Calculated properties

The band of the symmetric C-H stretch of CH3 bonded to C (6 modes per cell) at the reacting site after the step O-H* + Hf(OiPr)4 → O-Hf(OiPr)3* + iPrOH on OH-terminated α-cristobalite SiO2(101) with 4.9 single Si-OH groups per nm² (in-plane cell area of 1.6 nm²) was studied in PBEsol (remark: another conformer than in r2SCAN+rVV10; the product may have lower forms), where its mean bond distance of the stretching bonds equals 1.104 Å.